Simulation summary

harmonic transition-state theory on rev-vdW-DF2 run on RuO(CH₃)F₃* dissociation into RuOF₃* and CH₃* on Ru(0001) (remark: this method missed its lab check on barriers; further bonds break past the saddle) finished: log10 of the forward rate constant in s⁻¹ (200 °C) = 8.3, log10 of the forward rate constant in s⁻¹ (300 °C) = 9.3, log10 of the forward rate constant in s⁻¹ (400 °C) = 10.0, log10 of the backward rate constant in s⁻¹ (300 °C, per site at unit coverages) = 4.6
harmonic transition-state theory on rev-vdW-DF2 run on the reaction CCCC* → CCC* + C* on Mo(321) (remark: this method missed its lab check on barriers; the saddle has no imaginary mode on a rigid slab) finished: log10 of the forward rate constant in s⁻¹ (200 °C) = 1.8, log10 of the forward rate constant in s⁻¹ (300 °C) = 3.7, log10 of the forward rate constant in s⁻¹ (400 °C) = 5.1, log10 of the backward rate constant in s⁻¹ (300 °C, per site at unit coverages) = 1.3
harmonic transition-state theory on r²SCAN+rVV10//rev-vdW-DF2 run on the reaction H2* → 2 H* on Ir(111) precovered with 5.8 CO per nm², 1.03 nm² cell (remark: the same calculation in rev-vdW-DF2 missed its lab check on clean surfaces' barriers; the saddle is mainly another motion than the bond's breaking) finished: log10 of the forward rate constant in s⁻¹ (200 °C) = 11.4, log10 of the forward rate constant in s⁻¹ (300 °C) = 11.5, log10 of the forward rate constant in s⁻¹ (400 °C) = 11.6, log10 of the backward rate constant in s⁻¹ (300 °C, per site at unit coverages) = 5.7, log10 of the reaction probability per collision from the gas (300 °C, if the layer doesn't block it) = -0.6
harmonic transition-state theory on optB88-vdW//rev-vdW-DF2 run on cyclo[CCHCHCHCH]* + * → cyclo[CCCHCHCH]* + H* over Rh(211) (remark: the same calculation in rev-vdW-DF2 missed its lab check on barriers) finished: log10 of the forward rate constant in s⁻¹ (200 °C) = 4.8, log10 of the forward rate constant in s⁻¹ (300 °C) = 6.2, log10 of the forward rate constant in s⁻¹ (400 °C) = 7.3, log10 of the backward rate constant in s⁻¹ (300 °C, per site at unit coverages) = 7.6
harmonic transition-state theory on rev-vdW-DF2 run on the reaction SiCl2* → SiCl* + Cl* on Si-terminated C54-TiSi2(111) (remark: this method missed its lab check on barriers; the saddle has no imaginary mode on a rigid slab; the surface itself rearranges) finished: log10 of the forward rate constant in s⁻¹ (200 °C) = 7.1, log10 of the forward rate constant in s⁻¹ (300 °C) = 8.0, log10 of the forward rate constant in s⁻¹ (400 °C) = 8.6, log10 of the backward rate constant in s⁻¹ (300 °C, per site at unit coverages) = 9.2, log10 of the reaction probability per collision from the gas (300 °C) = 0.0